{"compound": "(101) surface of α-cristobalite SiO2 with 4.9 Q³ silanols/nm²", "system": "band of the antisymmetric deformation of CH3 bonded to Si (4 modes per cell) at the reacting site after the step O-H* + SiMe2(NMe2)2 → O-SiMe2(NMe2)* + HNMe2, computational cell 1.6 nm² in area", "method": "r²SCAN+rVV10", "remark": "not checked against measurements; the product may have lower forms", "infrared intensity (per cell, field normal to the surface) [km/mol]": 5.2}
{"compound": "otherwise uncovered (001) face of silicon in its 2×1 reconstruction", "system": "band of the bend of SiH bonded to Ge and two Si (mixed with the bend of SiH bonded to three Si; the higher in wavenumber of 2 such; one mode per cell) at the reacting site after the step SiH2* → SiH* + H* (bridging neighbouring atoms of two dimers in one row (Si and Ge)), computational cell 2.4 nm² in area", "method": "PBEsol", "remark": "not checked against measurements; the product may have lower forms", "infrared intensity (per cell, field normal to the surface) [km/mol]": 0.1}